Computed values

- Mg2Sn2As3 [R3m], (11-20) surface, 6.1 Å film: r2SCAN (remark: doubtful: it includes the strain energy of another functional's geometry) surface energy 0.54 J/m²
- tetragonal AuZr2 (100) surface [I4/mmm, No. 139], 8.3 Å film: r2SCAN surface energy 1.91 J/m²
- orthorhombic Mo2HfSi6 (001) surface [C222, No. 21], 6.5 Å film: r2SCAN surface energy 2.15 J/m²
- ScAlAs2 [R-3m], (11-20) surface, 7.6 Å film: optB86b-vdW (remark: doubtful: it includes the strain energy of another functional's geometry) surface energy 1.07 J/m²
- monoclinic W3Ge2Si4 (100) surface [C2/m, No. 12], 6.0 Å film: r2SCAN+SOC (remark: doubtful: it includes the strain energy of another functional's geometry) surface energy 2.43 J/m²
- tetragonal PbInTe2 (110) surface [P4/mmm, No. 123], 12.6 Å film: LDA (remark: doubtful: it includes the strain energy of another functional's geometry) surface energy 0.31 J/m²
- orthorhombic PdTiSi2 (100) surface [Pmn21, No. 31], 3.9 Å film: optB88-vdW (remark: doubtful: it includes the strain energy of another functional's geometry) surface energy 1.36 J/m²
- γ''-NbNi3 [I4/mmm], (100) surface, 5.4 Å film: vdW-DF-C09 (remark: doubtful: it includes the strain energy of another functional's geometry) surface energy 3.28 J/m²
- FeB-type NiY (001) surface, 10.8 Å film: PBE (remark: doubtful: it includes the strain energy of another functional's geometry) surface energy 1.28 J/m²
- trigonal ordered Cd0.5Zn0.5O (11-20) surface [P3m1, No. 156], 6.9 Å film: PBE surface energy 0.62 J/m²
- tetragonal platinum dibismuthide (100) surface [I4/mmm, No. 139], 6.8 Å film: PET-MAD-S 1.6 (machine-learned potential) surface energy 0.50 J/m²
- rhombohedral Al2CTe (11-20) surface [R3m, No. 160], 10.8 Å film: r2SCAN+SOC (remark: doubtful: it includes the strain energy of another functional's geometry) surface energy 0.36 J/m²